First-principles data

crystal & system & functional & remark & result \\
\hline
amorphous In-Zn oxide (In:Zn = 5:1) & O atom (bonded to 3 In and 1 Zn at 1.91 to 2.23 Å), defect-free, quenched sample 2 & r2SCAN with semicore states & such values missed their lab check; a learned potential made the glass & ¹⁷O quadrupole coupling C_Q (eQV_zz/h) -1.27 MHz \\
amorphous phase of InGaZnO$_{4}$ (270 K/ps quench) & O atom (bonded to 2 In and 1 Ga; 2.74 Å from the defect) at an O vacancy (charge 0; the missing O was bonded to 2 In and 1 Ga; nearest metals Ga at 1.6 Å, In at 1.7 Å, In at 2.5 Å, In at 3.5 Å and In at 3.5 Å) & LAK on r2SCAN geometries & such values missed their lab check; a learned potential made the glass & ¹⁷O quadrupole coupling C_Q (eQV_zz/h) 3.17 MHz \\
amorphous InGaZnO_x (In/Ga/Zn molar ratio 2/1/3) & O atom (bonded to 2 In and 1 Ga; 2.71 Å from the defect) at an O vacancy (charge 0; the missing O was bonded to 2 In and 2 Zn; nearest metals Zn at 1.6 Å, In at 1.7 Å, In at 2.4 Å, Zn at 2.4 Å and Zn at 3.7 Å) & HSE06 on r2SCAN geometries & such values missed their lab check; a learned potential made the glass & ¹⁷O quadrupole coupling C_Q (eQV_zz/h) 3.92 MHz \\
amorphous InGaZnO_x (In/Ga/Zn molar ratio 2/1/2) & O atom (bonded to 1 In, 1 Ga and 2 Zn; 3.89 Å from the defect) at an O vacancy (charge 0; the missing O was bonded to 2 Ga and 1 Zn; nearest metals Ga at 1.4 Å, Ga at 1.7 Å, Zn at 2.0 Å, Zn at 3.0 Å and In at 3.2 Å) & LAK on r2SCAN geometries & such values missed their lab check; a learned potential made the glass & ¹⁷O quadrupole coupling C_Q (eQV_zz/h) 3.34 MHz \\
amorphous In-Ga-Zn oxide (In:Ga:Zn = 4:2:3) & O atom (bonded to 1 In and 2 Zn; 3.48 Å from the defect) at an O vacancy holding two H (charge 0; as two H on metals; the missing O was bonded to 2 In and 2 Ga; nearest metals Ga at 1.7 Å, Ga at 2.2 Å, In at 2.4 Å, In at 2.4 Å and Zn at 3.6 Å) & LAK on r2SCAN geometries & such values missed their lab check; a learned potential made the glass & ¹⁷O quadrupole coupling C_Q (eQV_zz/h) 4.54 MHz \\
amorphous In-Ga-Zn oxide (In:Ga:Zn = 4:1:1) & O atom (bonded to 3 In and 1 Zn; 2.50 Å from the defect) at an O vacancy (charge 0; the missing O was bonded to 3 In and 1 Zn; nearest metals Zn at 1.9 Å, In at 2.0 Å, In at 2.1 Å, In at 2.3 Å and In at 3.7 Å) & LAK on r2SCAN geometries & such values missed their lab check; a learned potential made the glass; it may ionize in a larger cell & ¹⁷O quadrupole coupling C_Q (eQV_zz/h) 4.33 MHz \\
amorphous InGaZnO_x (In/Ga/Zn molar ratio 5/1/6) & O atom (bonded to 1 In and 3 Zn; 3.29 Å from the defect) at an O vacancy holding two H (charge +2; as one H on metal and a hydroxyl; the missing O was bonded to 1 In and 3 Zn; nearest metals Zn at 1.8 Å, In at 2.0 Å, Zn at 2.4 Å, Zn at 2.4 Å and In at 3.6 Å) & HSE06 on r2SCAN geometries & such values missed their lab check; a learned potential made the glass; includes a lasting rearrangement of the glass & ¹⁷O quadrupole coupling C_Q (eQV_zz/h) -1.93 MHz \\
amorphous In-Ga-O with In:Ga = 1:1 & O atom (bonded to 1 In and 2 Ga; to 2 In and 2 Ga without the defect; 2.29 Å from the defect) at an O vacancy (charge 0; the missing O was bonded to 1 In and 2 Ga; nearest metals Ga at 1.6 Å, In at 1.6 Å, Ga at 2.7 Å, Ga at 3.0 Å and In at 3.2 Å) & DFT-r2SCAN & such values missed their lab check; a learned potential made the glass; the sign means little, as η is near 1 & ¹⁷O quadrupole coupling C_Q (eQV_zz/h) -3.38 MHz; EFG asymmetry parameter η 0.97 \\
amorphous In-Ga-O with In:Ga = 1:2 & O atom (bonded to 3 Ga at 1.83 to 2.06 Å), defect-free quenched configuration #2 & HSE06 on r2SCAN geometries & such values missed their lab check; a learned potential made the glass & ¹⁷O quadrupole coupling C_Q (eQV_zz/h) 5.26 MHz \\
amorphous In-Ga-Zn oxide (In:Ga:Zn = 3:1:2) & O atom (bonded to 4 In; 2.82 Å from the defect) at interstitial H (charge +1; as a hydroxyl; nearest metals Ga at 2.4 Å, In at 2.6 Å, In at 2.6 Å, Zn at 2.7 Å and In at 2.8 Å) & HSE06 on r2SCAN geometries & such values missed their lab check; a learned potential made the glass & ¹⁷O quadrupole coupling C_Q (eQV_zz/h) 2.89 MHz \\
amorphous InGaZnO_x (In/Ga/Zn molar ratio 1/3/2) & O atom (bonded to 1 In and 2 Ga; 3.00 Å from the defect) at an O vacancy holding two H (charge 0; as two H on metals; the missing O was bonded to 2 In and 1 Ga; nearest metals In at 1.8 Å, Ga at 1.8 Å, In at 2.3 Å, Ga at 3.1 Å and Ga at 3.2 Å) & HSE06 on r2SCAN geometries & such values missed their lab check; a learned potential made the glass & ¹⁷O quadrupole coupling C_Q (eQV_zz/h) 5.79 MHz \\
amorphous In-Ga-O with In:Ga = 3:1 & O atom (bonded to 3 In; to 4 In without the defect; 3.50 Å from the defect) at interstitial H (charge +1; as a hydroxyl; nearest metals In at 2.7 Å, In at 2.8 Å, In at 2.8 Å, In at 3.0 Å and In at 3.0 Å) & HSE06 on r2SCAN geometries & such values missed their lab check; a learned potential made the glass; includes a lasting rearrangement of the glass & ¹⁷O quadrupole coupling C_Q (eQV_zz/h) -3.89 MHz \\